First-principles data

Ge3N4 (space group P31c), Li substituting for Ge (site 1 of 2), 1 in 12
functional: MACE-MPA-0 (machine-learned potential)
energy of substitution: 4.20 eV

SrPd₂P₄ (100) (space group I4/mmm), film thickness 6.9 Å
functional: LDA
remark: doubtful: it includes the strain energy of another functional's geometry
surface energy: 0.83 J/m²